[HSE06 + one-dimensional multiphonon theory] beta-silicon nitride (P63/m, hexagonal), technetium at the silicon position, total spin moment of 1 μB in the -2 charge state and 0 μB in the -3 charge state, with a metastable structure in the -3 charge state (remark: one charge is never the lowest (negative U); a lower electronic state was found; the repulsion is overstated; such values missed their lab check badly, and real capture can be far faster): direct multiphonon-emission cross section for conduction-band electron capture at room temperature, q = -2 = 3.6e-22 cm², direct multiphonon-emission cross section for conduction-band electron capture at 450 K, q = -2 = 1e-20 cm², nonradiative electron capture coefficient at room temperature, direct multiphonon emission, for a center initially in charge state -2 = 4.9e-15 cm³/s, apparent activation energy for thermally activated electron capture, from σ_n(T) near 300 K, capture at charge -2 = 0.24 eV
[PBEsol] a-InGaZnO4 surface at a coverage of 6.9 OH/nm², band of the Ga-O stretch of O bonded to Ga and W (one mode per cell) at the reacting site before the step O-H* + O-WF5* → (O)2WF4* + HF (earlier: WF6 binds at O-H and loses F as HF), simulation cell of 1.2 nm² (remark: not checked against measurements; one small patch, and a learned potential made the glass; less sure, as it couples to atoms that were held): absolute IR intensity A per cell (E-field perpendicular to the surface) = 7.9 km/mol
[r2SCAN] ruthenium aluminide (RuAl) (Pm-3m, cubic), one I atom captured by the Al monovacancy, iodine with 8 Ru and 6 Al in its coordination shell (remark: rough, from a coarse k-mesh): trace of the relaxation volume tensor = 6.8 Å3
[RPBE on r²SCAN geometries] amorphous Al2O3 bearing OH, reconstructed and then loaded with 3.6 HF per square nanometre, recoil ejection of AlF from the surface, outward kick normal to the surface on all of AlF including shared ligands, 5 Al-O and 1 F-Al bonds to the surface, Al 3.63 Å below the highest atom, A = 1.11 nm², T = 0 K (remark: not checked against measurements; a learned potential made the glass): unrelaxed binding energy of AlF (cost of removal as a neutral unit, all atoms fixed) = 11.60 eV
[r²SCAN + harmonic transition-state theory] regular Si-O bond near the HfSiO4/Si(001) interface, 0.1 Å into the Si from interface 1, the upper (001) face of Si against HfSiO4, total charge 0, reaction: Si-O + HF → Si-F + H-O (remark: one path at one site in one model; only H's modes are counted, with one too many at the saddle; no tunnelling; not checked against measurements): forward kinetic isotope effect, k_H/k_D, at 125 °C = 0.7, forward kinetic isotope effect, k_H/k_D, at 400 °C = 0.8
[PBEsol on rescaled r²SCAN geometries] molybdenum (Mo) (Im-3m, cubic), Si_Mo + O_i defect complex, 108-site supercell, pair separation 3.30 Å, 2 common host neighbors, O coordinated by 4 Mo (remark: not checked against measurements; the interaction reaches far, so further shells and periodic images may matter): binding energy E_b (positive values indicate an attractive interaction) = 0.143 eV
[B3LYP-D4/C-PCM] the third transition state in the aqueous cleavage of the Si-O bond of Si(OH)2F-OSi(OH)3 (a cluster model of SiO2) by HF, 1 further explicit water, etchant at 1 mol/L, associative path; at this point: 2 H transfers: Si–O_LG distance (LG: leaving group) = 1.821 Å, imaginary frequency magnitude = 111 cm-1
[r²SCAN+rVV10] Si(111) with a monolayer of Br (one on each outermost Si atom), etch step (*Si)3SiBr + NH3(g) → (*Si)3Si(NH2) + HBr(g) (NH3 replacing Br), in-plane cell area of 1.15 nm²: length of the newly formed Si–N bond in the product = 1.71 Å
[r2SCAN] amorphous Ga-Zn-O with Ga:Zn = 5:1, O atom (bonded to 3 Ga; 2.86 Å from the defect) at interstitial H (charge -1; as H on metal; nearest metals Zn at 1.6 Å, Ga at 1.7 Å, Ga at 3.0 Å, Ga at 3.1 Å and Ga at 3.6 Å) (remark: not checked against measurements; a learned potential made the glass; usually not the lowest form at this charge; without the cell's charged background, about 0.2 eV higher per unit of positive charge; with the core hole its sign may differ): O 1s XPS binding energy shift (initial-state approximation) referenced to the mean of all O sites in the defect-free film = 0.70 eV, O 1s binding energy shift without final-state effects, relative to the same atom in the absence of the defect = 0.02 eV
[r2SCAN] a-InGaZnO (In:Ga:Zn = 5:1:6), O atom (bonded to 3 In and 1 Zn; 2.59 Å from the defect) at interstitial H (charge +1; as a hydroxyl; nearest metals Zn at 2.4 Å, Zn at 2.4 Å, In at 2.6 Å, Ga at 2.7 Å and In at 2.9 Å) (remark: such values missed their lab check; a learned potential made the glass): ¹⁷O NMR quadrupolar coupling parameter C_Q = 2.09 MHz, asymmetry parameter η of the electric field gradient tensor = 0.28
[rev-vdW-DF2] the reaction N2O* → NO* + N* on Ir(111) precovered with 2.9 PF3 per nm², 1.03 nm² cell (remark: the barrier may be too high, as the path starts above the reactants' lowest state; the saddle has no imaginary mode on a rigid slab; an earlier saddle may be higher): nitrogen–nitrogen distance in the transition structure (bond being broken) = 2.08 Å, net adsorbate charge at the transition state from Bader analysis = -0.69 e, zero-point energy contribution to the forward activation barrier = -0.02 eV
[vdW-DF2] HNMe2 adsorbed on bare RuO2(110), coverage 0.85 per nm², intact (remark: the same calculation in r2SCAN+rVV10 missed its lab check): E_ad (negative values indicate attraction to the surface) = -1.95 eV
[HSE06 at r²SCAN's lattice] zinc-blende aluminum arsenide (F-43m, cubic), beryllium at the aluminum position complexed with oxygen at the arsenic position, charge 0, C3v symmetry, local vibrational mode: the 3rd highest of 7 (remark: may lie within the host's longitudinal optical band): ω_harm (64-site cell, 1 k-point) = 417 cm-1
[HSE06 ΔSCF on r²SCAN geometries] monoclinic hafnia, barium at the hafnium position complexed with hydrogen at an interstitial site, charge -1, atom: O with 1 H at 0.98 Å, 2 Hf at 2.16 to 2.20 Å, 1 O at 2.56 Å and 1 Ba at 2.61 Å, 1.0 Å from the defect (remark: such values missed their lab check): ΔE_B(O 1s) relative to the same site in the perfect lattice = 1.57 eV, O 1s binding energy minus its site-averaged value in the defect-free lattice = 1.32 eV
[RPBE//r²SCAN+rVV10] otherwise clean InN(10-10), reaction Al(CH3)2* + H* → AlCH3* + CH4(g) (elimination from an adsorbed fragment; the group's CH3 leaves with the other site's H) at two bonded surface atoms (In-H and N-Al(CH3)2), 1.61 nm² cell (remark: not checked against measurements; the initial surface has a lower form; the surface rearranged as it relaxed): energy of reaction to the separated products = -0.77 eV, ΔE(ads. products), pre-desorption reaction energy = -0.61 eV
[r²SCAN ΔSCF on r²SCAN+rVV10 geometries] clean NiSi(010) (Pnma setting, b the shortest axis), surface Ni atom (bonded to 4 Si, and to N of the adsorbate; 0.4 Å above the adsorbate-free surface's top heavy atom) beside intact adsorbed Hf(NEtMe)4, adsorbed at a surface density of 0.44 × 10¹⁴ per cm² (remark: its lab check passed, but had no case like this; the thin slab distorts; the surface is metastable, as it has a lower form; its calibration, in a metal, may not carry over): E_B(Ni 2p3/2) (E_F = 0, calibrated to one experimental line) = 853.10 eV
[rev-vdW-DF2] reaction Hf(cyclo[CCHCHCHCH])(NH)Cl* → Hf(NH)Cl* + cyclo[CCHCHCHCH]* on Hf/N-terminated HfN(100) (remark: the saddle has no imaginary mode on a rigid slab; a much lower path may exist; DFT didn't follow the whole path): length of the breaking Hf-C bond in the transition state = 2.45 Å, net adsorbate charge at the transition state from Bader analysis = -1.56 e, zero-point energy contribution to the forward activation barrier = -0.11 eV
[DD-RSH-CAM] ordered ZnSe0.25S0.75 (P-43m, cubic), tungsten at an interstitial site, ordered alloy (remark: a lower state may be missing; this method missed its lab check): upper limit of the stable charge-state range = 3 e, lowest thermodynamically stable charge state = -1 e
[rev-vdW-DF2] SiHI2 on Si-terminated tetragonal WSi2(112) with 12.9 preadsorbed O atoms per nm², A = 1.24 nm² (remark: the surface itself rearranges; may include a further rebuilding of the surface): q_ads (Bader) = -0.10 e, work function shift upon adsorption = -0.32 eV, maximum harmonic vibrational wavenumber of the adsorbate = 2152 cm-1
[HSE06 at r²SCAN's lattice] copper(I) oxide (Cu2O) (Pn-3m, cubic), nitrogen at the oxygen position complexed with a vacant oxygen site, charge 0, Cs but nearly C2v symmetry, local vibrational mode: the 2nd highest of 3 (remark: its lab check passed, but had no case like this): mode frequency (harmonic) = 701 cm-1
[r²SCAN molecular dynamics] gallium(III) phosphide (GaP) (F-43m, cubic), PKA on the P sublattice, 144-atom simulation box at 0 K, 4 bonded Ga neighbours, impulse along [-0.08 -1 -0.75] at 33° to the direction towards one of them, P atom 3.8 Å forward along the recoil axis and 0.6 Å off it (remark: not checked against measurements; from the kinematics of one head-on collision with a free atom): minimum hydrogen ion kinetic energy to reach the recoil threshold for any stable defect = 161 eV, minimum helium ion kinetic energy to reach the recoil threshold for any stable defect = 48.6 eV, minimum boron ion kinetic energy to reach the recoil threshold for any stable defect = 25.7 eV, minimum fluorine ion kinetic energy to reach the recoil threshold for any stable defect = 20.9 eV, minimum argon ion kinetic energy to reach the recoil threshold for any stable defect = 20.0 eV, minimum arsenic ion kinetic energy to reach the recoil threshold for any stable defect = 23.8 eV
[r2SCAN] Ru_Mo substitutional defect at the coincidence-site interface of tetragonal-phase MoSi2(110) and Ti-terminated TiN(111), Mo replaced by a solute atom 3.5 Å from the interface, coverage one solute per 0.71 nm², 4 and 9 surface cells matched, relative rotation 0.1°, TiN strained 0.9% and 0.6% (remark: not checked against measurements; an idealized interface, with no sites tried inside the TiN): energy change on moving the solute from a substitutional site in bulk MoSi2 to the segregation site = -0.13 eV
[r2SCAN] alpha-quartz GeO2 (P3121), vacancy of Ge, net spin 0 μB at charge -2 and 1 μB at charge -3, in a metastable form at charge -2 (remark: one charge is never the lowest (negative U); an unsure charge correction): mass-weighted lattice relaxation ΔQ between the -2 and -3 charge states = 19.51 amu^½ Å, largest shift in atomic position between the relaxed -2 and -3 charge states = 1.62 Å
[LAK on r²SCAN geometries] amorphous In-Ga oxide (In:Ga = 1:2), O atom (bonded to 1 In and 2 Ga; 2.78 Å from the defect) at interstitial H (charge +1; as a hydroxyl; nearest metals Ga at 2.4 Å, Ga at 2.5 Å, In at 2.5 Å, Ga at 2.6 Å and In at 2.8 Å) (remark: such values missed their lab check; a learned potential made the glass): ¹⁷O NMR quadrupolar coupling parameter C_Q = 5.46 MHz
[LAK on r²SCAN geometries] am-Ga2O3, Ga atom (bonded to 5 O; 3.88 Å from the defect) at an O vacancy holding two H (charge +2; as one H on metal and a hydroxyl; the missing O was bonded to 3 Ga; nearest metals Ga at 1.8 Å, Ga at 1.8 Å, Ga at 2.3 Å, Ga at 2.9 Å and Ga at 3.3 Å) (remark: such values missed their lab check; a learned potential made the glass): ⁷¹Ga C_Q = -31.2 MHz
[r2SCAN] cubic La2O3 (Ia-3), Nb on La's site, on the 24d site with 6 O neighbours at a mean 2.45 Å (remark: the spin is unsure): local magnetic moment on the Nb atom in charge state -1, within its PAW sphere = 0.49 μ_B, local magnetic moment on the Nb atom in charge state -2, within its PAW sphere = 0.40 μ_B
[B3LYP-D4/C-PCM] third saddle point along the reaction path for Ge–O bond rupture by HCl in water-solvated Ge(OH)-OGeOH (cluster model for GeO), 3 further explicit waters, etchant at 1 mol/L, its parts already together, associative path; at this point: H transfer: Ge–O_LG distance (LG: leaving group) = 1.916 Å, imaginary frequency magnitude = 696 cm-1
[r2SCAN] hafnium orthosilicate (HfSiO4) (I41/amd, tetragonal), copper at the hafnium position, total spin moment of 2 μB in the -1 charge state and 1 μB in the -2 charge state (remark: this method missed its lab check): trap level E_t − E_v (1-/2-) = 1.39 eV, trap depth E_c − E_t (1-/2-) = 4.60 eV
[PBEsol on r²SCAN geometries] dimolybdenum nitride (Mo2N) (I41/amd, tetragonal), platinum at the nitrogen position (remark: not checked against measurements; the host's order may not be its lowest; the perfect host can distort, which makes this less sure): dissolution energy of Pt with bulk Pt and N2 as reference states = 6.37 eV
[LAK on r²SCAN geometries] amorphous In-Ga-O with In:Ga = 2:1, O atom (bonded to 3 In and 1 Ga at 1.83 to 2.26 Å) (the lower in coupling of 2 such), defect-free, melt-quenched sample 3 (remark: such values missed their lab check; a learned potential made the glass): ¹⁷O NMR quadrupolar coupling parameter C_Q = -3.27 MHz
[r2SCAN] amorphous In-Zn-O with In:Zn = 1:5, O atom (of a hydroxyl; neighbours Zn at 1.96 Å (which has 3 O), Zn at 2.02 Å (4 O), Zn at 2.04 Å (4 O); H at 1.026 Å; 1.03 Å from the defect) at an O vacancy holding two H (charge +2; as one H on metal and a hydroxyl; the missing O was bonded to 4 Zn; nearest metals Zn at 1.7 Å, Zn at 2.0 Å, Zn at 2.2 Å, Zn at 2.6 Å and In at 3.1 Å) (remark: such values missed their lab check; a learned potential made the glass; includes a lasting rearrangement of the glass): ¹⁷O NMR quadrupolar coupling parameter C_Q = 3.39 MHz, asymmetry parameter η of the electric field gradient tensor = 0.68
[PBEsol on r²SCAN geometries] clean MgO(100) after replacing O with 2 F at 5.7 nm⁻², recoil ejection of MgF from the surface, kick away from the surface along its normal, on MgF as a whole incl. bridging ligands, 1 Mg-O, 3 Mg-F and 2 F-Mg anchoring bonds, Mg 0.16 Å below the topmost atom, 1.41 nm² cell, 0 K (remark: not checked against measurements): unrelaxed binding energy of MgF (cost of removal as a neutral unit, all atoms fixed) = 9.50 eV